Computed values

compound, space group, system, functional, remark, result
Cs4SnGeI11Cl, "Cm, no. 8", -, DFT (r2SCAN), doubtful: the gap is so narrow that the bands may be inverted, mean electron effective mass 0.26 m_e
Al6P3Sb2As, Pm, -, DFT (r2SCAN), -, energy of mixing from Al2PAs and Al2PSb in the Pm structure 16.54 meV/atom
NbSiAs, P4/nmm, "(100) surface, 5.2 Å film", DFT-LDA, doubtful: it includes the strain energy of another functional's geometry, surface energy 2.3 J/m2
cubic SrSi2, -, "(001) face, 8.1 Å film", DFT-LDA, -, work function 3.7 eV